Simulation summary

compound & space group & case & theory & result \\
\hline
Sn$_7$Cu$_4$S$_{16}$ & R$\bar{3}$m, no. 166 & - & r²SCAN+rVV10 & mean surface energy of the equilibrium shape 0.31 J/m²; share of the equilibrium shape on its main form of face 67 %; flatness of the equilibrium shape 4.026; elongation of the equilibrium shape 1; sphericity of the equilibrium shape 0.67; formation energy of a 5 nm particle -0.410 eV per atom \\
CoCeGe & P4/nmm, no. 129 & - & PBEsol & mean surface energy of the equilibrium shape 1.03 J/m²; share of the equilibrium shape on its main form of face 38 %; flatness of the equilibrium shape 1.832; elongation of the equilibrium shape 1; sphericity of the equilibrium shape 0.86; formation energy of a 5 nm particle -0.414 eV per atom \\
Sc$_3$Ge$_7$ & Cmmm, no. 65 & - & PBEsol & mean surface energy of the equilibrium shape 1.027 J/m²; share of the equilibrium shape on its main form of face 32 %; flatness of the equilibrium shape 1.04; elongation of the equilibrium shape 1.06; sphericity of the equilibrium shape 0.94; formation energy of a 5 nm particle -0.421 eV per atom \\
BiGa$_2$Sb & I$\bar{4}$2d, no. 122 & - & PBEsol & mean surface energy of the equilibrium shape 0.495 J/m²; flatness of the equilibrium shape 1; elongation of the equilibrium shape 1; sphericity of the equilibrium shape 0.96; formation energy of a 5 nm particle 0.084 eV per atom \\
Zr$_5$As$_2$Te$_4$ & C2/m, no. 12 & - & r²SCAN+rVV10 & mean surface energy of the equilibrium shape 0.753 J/m²; share of the equilibrium shape on its main form of face 41 %; flatness of the equilibrium shape 1.39; elongation of the equilibrium shape 1.02; sphericity of the equilibrium shape 0.84; formation energy of a 5 nm particle -1.020 eV per atom \\
Ni$_3$Ca$_2$O$_8$ & C2/m, no. 12 & face: (1 0 0) & r²SCAN+U & mean surface energy of the equilibrium shape 1.23 J/m²; share of the equilibrium shape on its main form of face 37 %; flatness of the equilibrium shape 1.19; elongation of the equilibrium shape 1.14; sphericity of the equilibrium shape 0.92; formation energy of a 5 nm particle -1.480 eV per atom \\
ordered HgTe$_{0.25}$Se$_{0.25}$S$_{0.5}$ & I$\bar{4}$, no. 82 & - & r²SCAN+rVV10 & mean surface energy of the equilibrium shape 0.31 J/m²; share of the equilibrium shape on its main form of face 37 %; flatness of the equilibrium shape 1.226; elongation of the equilibrium shape 1; sphericity of the equilibrium shape 0.94; formation energy of a 5 nm particle -0.118 eV per atom \\
rutile RhO$_2$ & - & - & PBEsol & mean surface energy of the equilibrium shape 1.58 J/m²; share of the equilibrium shape on its main form of face 46 %; flatness of the equilibrium shape 1; elongation of the equilibrium shape 1.11; sphericity of the equilibrium shape 0.91; formation energy of a 5 nm particle -0.763 eV per atom \\
W$_3$B$_2$ & Cmmm, no. 65 & - & r2SCAN & mean surface energy of the equilibrium shape 2.97 J/m²; share of the equilibrium shape on its main form of face 52.3 %; flatness of the equilibrium shape 1.03; elongation of the equilibrium shape 1.01; sphericity of the equilibrium shape 0.92; formation energy of a 5 nm particle -0.012 eV per atom \\
Nb$_3$Te$_2$ & C2/m, no. 12 & - & r²SCAN+rVV10 & mean surface energy of the equilibrium shape 0.67 J/m²; share of the equilibrium shape on its main form of face 46 %; flatness of the equilibrium shape 1.4; elongation of the equilibrium shape 1.91; sphericity of the equilibrium shape 0.80; formation energy of a 5 nm particle -0.198 eV per atom \\
LaCu & Pnma & - & r2SCAN & mean surface energy of the equilibrium shape 0.97 J/m²; share of the equilibrium shape on its main form of face 22 %; flatness of the equilibrium shape 1.027; elongation of the equilibrium shape 1.07; sphericity of the equilibrium shape 0.95; formation energy of a 5 nm particle 0.024 eV per atom \\
Sc$_3$Sb$_2$S & Immm, no. 71 & face: (0 0 1) & r2SCAN & mean surface energy of the equilibrium shape 0.52 J/m²; share of the equilibrium shape on its main form of face 67 %; flatness of the equilibrium shape 1.017; elongation of the equilibrium shape 1.01; sphericity of the equilibrium shape 0.81; formation energy of a 5 nm particle -1.281 eV per atom \\